Calculated properties

Within HSE06, Pd on Al's site in wurtzite AlN (P63mc) (charge 0, spin 3/2, about C3v symmetry, nucleus: Al with 4 N at 1.87 to 1.90 Å, 3.11 Å from the atom with the most spin, mean of 3 alike) is found to have a quadrupole coupling constant C_Q(²⁷Al) of 2.47 MHz, an asymmetry parameter of the electric-field-gradient (EFG) tensor of 0.75, a spin density integrated over the atom's Voronoi cell of 0.006 electrons and an atomic d spin population ρ_d (PAW sphere) of 0.003 electrons.

The reaction Al* + 3 F* + 3 Sn(acac)2(g) → Al vacancy + Al(acac)3(g) + 3 SnF(acac)(g) at a top Al atom (originally bonded to 6 F) on α-AlF₃(011̄2) at its sixfold-coordinated site (A = 1.92 nm² per surface cell) was studied in HSE06-D3(BJ)//r2SCAN+rVV10 (remark: r2SCAN+rVV10 missed its lab check on which materials etch), where its energy change of the overall reaction per etched atom equals 3.44 eV.

As on Si's site next to N on C's site in 4H-SiC (P63mc) (in its lowest form at each charge) was studied in DD-r2SCAN (remark: not checked against measurements), where its relaxation volume in charge state 0 equals 5.4 Å3, its slope of the defect formation energy versus biaxial strain in the (001) plane (tensile positive) for charge state 0 equals -203 meV/%, its strain sensitivity of the defect formation energy under [100] uniaxial tensile stress, signed minimum over orientations (q = 0) equals -135 meV/% and its dE_f/dε for uniaxial stress ∥ [100] (ε > 0 in tension, q = 0, max. over orientations) equals 27 meV/%.

The etch step (*N)3Si(NH2) + HF(g) + H2O(g) → (*N)2SiF(NH2) + *NH + H2O(g) (HF breaking the Si-N back bond, with H2O as the proton's relay) on amorphous Si₃N₄ surface terminated with 4.3 NH₂ and 4.3 NH per nm² (Si center with Si-N distances of 1.72, 1.75, 1.77 and 1.77 Å before reaction, 1.77 Å bond cleaved, 1.16 nm² simulation cell) was studied in RPBE//r2SCAN+rVV10 (remark: r2SCAN+rVV10 missed its lab check on barriers; a higher saddle may lie on the way; a lower path may exist; a proton is already shared or passed in the adsorbed state; its edge-sharing tetrahedra may be unusually reactive; one patch of a glass that a learned potential made; one site of one small amorphous model; the surface is metastable, as it has a lower form), where its intrinsic activation barrier (referenced to the adsorbed reactants) equals 1.96 eV.

An O atom (bonded to 1 In, 1 Ga and 1 Zn; 2.93 Å from the defect) at an O vacancy with one H 3.2 Å away (charge -1; as H on metal; the missing O was bonded to 3 In and 1 Ga; the metals nearest to the vacant site are Zn at 1.4 Å, In at 1.8 Å, In at 2.3 Å, Ga at 3.0 Å and Ga at 3.5 Å) in amorphous InGaZnO4 of low density (5.53 g/cm³) was studied in LAK on r2SCAN geometries (remark: such values missed their lab check; a learned potential made the glass; metals trap two of the electrons, and in HSE06 such forms are almost never as stable as charge +1; includes a lasting rearrangement of the glass), where its oxygen-17 quadrupolar coupling C_Q equals 4.11 MHz.

Within B2GP-PLYP-D3(BJ)//ωB97X-D3(BJ), the gas-phase dissociation PMe2(NiPr2) → PMe(NiPr2) + CH3 (remark: not checked against measurements) is found to have a bond dissociation energy at 0 K of 2.91 eV.

Within B2GP-PLYP-D3(BJ)//ωB97X-D3(BJ), the gas-phase dissociative ionization e⁻ + CoCp(CO)(CNMe) → Co(CO)(CNMe)⁺ + Cp + 2 e⁻ (CNMe: methyl isocyanide) (remark: not checked against measurements) is found to have a 0 K thermochemical limit for the reaction of 10.18 eV.

Within r2SCAN, Cr migration by the interstitial mechanism in NbB2 (P6/mmm) (remark: not checked against measurements; the ideal crystal is unstable in this method) is found to have a migration barrier within the (001) plane of 1.49 eV, a 3D migration barrier of 2.46 eV, a formation energy of the highest transition state for Cr migration, referenced to bulk Cr of 8.76 eV, a ΔE (true interstitial − most stable form, on a host atom's site) of 1.42 eV and a direct interstitial hopping barrier (no intermediate substitutional configuration) of 0.07 eV.

Within LAK ΔSCF on r2SCAN geometries, an O atom (bonded to 4 Hf at 2.15 to 2.33 Å; 2.4 Å from the defect's centre; 4.1 Å into the monoclinic HfO2(010) from the electrode's outer plane) at H on O's site (1.8 Å into the monoclinic HfO2(010) from the electrode's outer plane) in a stack of monoclinic HfO2(010) between Mo(110) electrodes with 5.6 more O per nm² (remark: atoms' shifts narrowly missed their lab check; one small model of the interface) is found to have a change in the same atom's O 1s binding energy on introducing the defect of 0.19 eV.

the elementary step RhCl(PF₃)₂* + Al* → Rh(PF₃)₂* + AlCl* on Rh(100) was studied in harmonic transition-state theory on rev-vdW-DF2 (remark: this method missed its lab check on barriers; a bond is so stretched that an adsorbate may be little more than its pieces; the barrier may be far too high, as the path may not begin at the reactant's lowest pose), where its log10 of the site-normalized forward rate constant in s⁻¹ at unit coverages, 200 °C equals 7.7, its log10 of the site-normalized forward rate constant in s⁻¹ at unit coverages, 300 °C equals 8.5 and its log10 of the site-normalized forward rate constant in s⁻¹ at unit coverages, 400 °C equals 9.1.

An interstitial Pd atom (Pdᵢ) in IrSi (Pnma) was studied in RPBE on r2SCAN geometries (remark: not checked against measurements; it pushes an atom of Ir off its site), where its solution energy of Pd relative to bulk Pd equals 1.60 eV.

Within HSE06, a V_O–N complex near the Al₂O₃/In₀.₅Ga₀.₅As(110) interface (in a-Al₂O₃, 0.3 Å from In₀.₅Ga₀.₅As/Al₂O₃ interface 1 at the top In₀.₅Ga₀.₅As(110) surface) (remark: one site in one model; this method missed its lab check) is found to have a one third of the trace of the 75As hyperfine tensor A, atom with the most spin, charge state 0 of 194.2 MHz.